First-principles data

gas-phase reaction SnCl3(NEt2) → SnHCl3 + EtN=CHMe / ωB97M-V//PBE0-D3(BJ) (remark: not checked against measurements) / activation enthalpy at 298 K (one step) 222.6 kJ/mol / Gibbs energy of activation at 298 K and 1 bar (one step) 224 kJ/mol / Gibbs energy of activation at 500 K and 1 bar (one step) 225 kJ/mol / Gibbs energy of activation at 700 K and 1 bar (one step) 225 kJ/mol
gas-phase reaction B(OtBu)3 + H2S → B(OtBu)2(SH) + tBuOH / r2SCAN-D4//PBE0-D3(BJ) (remark: not checked against measurements; the barrier from the reactants' complex may be much higher) / activation enthalpy at 298 K (one step, from separated reactants) 103.7 kJ/mol
gas-phase reaction Al(acac)(CH3)2 → Al(CH3C(O)CHC(CH2)O)(CH3) + CH4, acac: acetylacetonate / optB88-vdW//PBE0-D3(BJ) (remark: the same calculation in ωB97M-V missed its lab check on main-group barriers) / activation enthalpy at 298 K (one step) 205.2 kJ/mol
ligand-exchange pathway from BBr3 + Zn(C2H5)2 to BBr2CH2CH3 + Zn(C2H5)Br in the gas phase / ωB97M-V//ωB97X-D3(BJ) (remark: not checked against measurements) / activation enthalpy at 298 K (from separated reactants, singlet path) 6.8 kJ/mol
ligand-exchange pathway from BBr3 + SiH3N(CH3)2 to BBr2N(CH3)2 + SiH3Br in the gas phase / r2SCAN-D4//ωB97X-D3(BJ) (remark: not checked against measurements) / activation enthalpy at 298 K (from separated reactants, singlet path) -30.7 kJ/mol
gas-phase reaction Hf(CH3O)(MeCp)2(CH3) → Hf(HCHO)(MeCp)2 + CH4 / ωB97M-V//PBE0-D3(BJ) (remark: this method missed its lab check on main-group barriers) / activation enthalpy at 298 K (one step) 163.2 kJ/mol
the gas-phase reaction Pt(acac)2 + HF → PtF(acac) + Hacac, acac: acetylacetonato / PBE0-D3(BJ) (remark: not checked against measurements; the saddle lies below the separated products; a lower saddle may have been missed; the barrier from the reactants' complex may be much higher) / activation enthalpy at 298 K (one step, from separated reactants) 102.9 kJ/mol / activation entropy at 298 K and 1 bar (one step, from separated reactants) -123 J/(mol K)
the gas-phase reaction Al(NEtMe)3 + H2O → Al(NEtMe)2(OH) + HNEtMe / CCSD(T)//PBE0-D3(BJ) (remark: not checked against measurements; the reactants first form a complex; the barrier from the reactants' complex may be much higher) / activation enthalpy at 298 K (one step, from separated reactants) -50.7 kJ/mol
gas-phase reaction Al(CH3)ClI → AlCl + CH3I / ωB97M(2)//PBE0-D3(BJ) (remark: the same calculation in ωB97M-V missed its lab check on main-group barriers; the program warned about an electronic state) / activation enthalpy at 298 K (one step) 401.5 kJ/mol
ligand-exchange pathway from TaI5 + Si2H6 to TaHI4 + SiH3SiH2I in the gas phase / PW6B95-D3(BJ)//ωB97X-D3(BJ) (remark: not checked against measurements) / activation enthalpy at 298 K (from separated reactants, singlet path) 46.9 kJ/mol
ligand-exchange pathway from TiCl4 + SiH2I2 to TiCl3I + SiH2ClI in the gas phase / r2SCAN-D4//ωB97X-D3(BJ) (remark: not checked against measurements) / activation enthalpy at 298 K (from separated reactants, singlet path) 97.5 kJ/mol
gas-phase reaction Al(iPr-amd)Cl2 → AlHCl2 + CH3CH(CH3)NC(CH3)NC(CH3)CH3, iPr-amd: N,N'-diisopropylacetamidinate / CCSD(T)//PBE0-D3(BJ) (remark: the same calculation in ωB97M-V missed its lab check on main-group barriers; the saddle lies below the separated products; a bond opens before this saddle, over an unknown barrier) / activation enthalpy at 298 K (one step) 191.3 kJ/mol